DFT results

With RPBE//rev-vdW-DF2, we obtain for CH3CH2OH* → CH3CH2O* + H*, Ru(0001), 1.9 chd nm⁻² precoverage (1.59 nm² cell, chd: 1,3-cyclohexadiene) (remark: the reactant is unbound in this method, so this means little) a forward barrier Ea,fwd, referenced to the adsorbed reactant of 0.69 eV.

With optB88-vdW//rev-vdW-DF2, we obtain for the reaction Mo(N(CH3)2)* → Mo* + N(CH3)2* on Mo/Si-terminated tetragonal MoSi2(110) (remark: the same calculation in rev-vdW-DF2 missed its lab check) a forward barrier Ea,fwd, referenced to the adsorbed reactant of 0.97 eV.

With optB88-vdW//rev-vdW-DF2, we obtain for the dissociation step N2H4(ad) → 2 NH2(ad) on Ir(111) initially covered with 1.9 × 10¹⁴ acac per cm² (1.61 nm² cell, acac: acetylacetonate) (remark: the same calculation in rev-vdW-DF2 missed its lab check on clean surfaces' barriers) a forward barrier Ea,fwd, referenced to the adsorbed reactant of 0.18 eV and a reverse activation energy relative to the separately adsorbed products of 1.15 eV.

With r²SCAN+rVV10//rev-vdW-DF2, we obtain for *HCOOH → *COOH + *H on CH2CHCH2*-precovered Rh(211), 2.8 CH2CHCH2* nm⁻² (slab cell with a surface area of 1.07 nm²) (remark: the same calculation in rev-vdW-DF2 missed its lab check on clean surfaces' barriers; the layer rearranges into a higher form than its reference, and a lower one may exist; the slab's lower magnetic state isn't used) a forward barrier Ea,fwd, referenced to the adsorbed reactant of 0.21 eV, a reverse activation energy relative to the separately adsorbed products of 1.01 eV and a transition-state energy relative to that on the clean surface, both referenced to the gas phase of 0.54 eV.

With r²SCAN+rVV10//rev-vdW-DF2, we obtain for the reaction Al(iPr-amd)(C2H5)2* → Al(iPr-amd)(C2H5)* + C2H5* on Al-terminated NiAl(100) (iPr-amd: N,N'-diisopropylacetamidinate) (remark: the same calculation in rev-vdW-DF2 missed its lab check; a bond is so stretched that an adsorbate may be little more than its pieces) a forward barrier Ea,fwd, referenced to the adsorbed reactant of 0.35 eV.

With optB88-vdW//rev-vdW-DF2, we obtain for PtO(acac)(ads) → PtO(ads) + acac(ads) on Pt(111) (acac: acetylacetonate) (remark: the same calculation in rev-vdW-DF2 missed its lab check) a forward barrier Ea,fwd, referenced to the adsorbed reactant of 1.25 eV.

Calculations on the elementary reaction Hacac* → acac* + H* at the Co/Si-terminated (110) face of CoSi2 (Hacac: acetylacetone (enol), acac: acetylacetonate) with RPBE//rev-vdW-DF2 (remark: the reactant is unbound in this method, so this means little) yield a forward barrier Ea,fwd, referenced to the adsorbed reactant of 0.52 eV.

Calculations on the reaction Cu(hfac)(cod)* → Cu(hfac)* + cod* on Al-terminated θ-CuAl2(001) precovered with 1.6 CH3CH(CH2)CH3 per nm² (1.83 nm² cell, cod: 1,5-cyclooctadiene, hfac: hexafluoroacetylacetonate) with r²SCAN+rVV10//rev-vdW-DF2 (remark: the same calculation in rev-vdW-DF2 missed its lab check on clean surfaces' barriers; the surface itself rearranges; an adsorbed state may be short-lived; it may split as it lands; the layer has a lower arrangement that the search missed; the saddle has no imaginary mode on a rigid slab; the layer rearranges into a lower form than its reference; further bonds break past the saddle) yield a forward barrier Ea,fwd, referenced to the adsorbed reactant of 1.43 eV.

Calculations on SiH3N(CH3)2* dissociation to SiH2N(CH3)2* + H* on the Ti5Si3(0001) surface exposing both Si and Ti with RPBE//rev-vdW-DF2 (remark: the program warned about an electronic state; it probably has a faster way to split) yield a forward barrier Ea,fwd, referenced to the adsorbed reactant of 0.40 eV and an ETS relative to the gas-phase reactant of -1.39 eV.